| formula | system | theory | remark | interatomic distance between bonded Al and C atoms [Å] | shortest Al–F bond length to the surface [Å] | d_max(Al–F_surf) [Å] | z coordinate relative to the highest non-hydrogen atom of the slab without adsorbate [Å] |
|---|---|---|---|---|---|---|---|
| Si(100)-(2×1):F with F–Si–Si–F dimers | Al atom (in C2H6Al; bonded to 2 C, and to 2 F of the surface) of reacted AlMe3 (split into C2H6AlF (with F from the slab, on F) and CH3 (on Si)), adsorbed at a surface density of 0.85 × 10¹⁴ per cm² | r²SCAN+rVV10 | other products may be lower | 1.94 | 1.72 | 2.02 | 0.6 |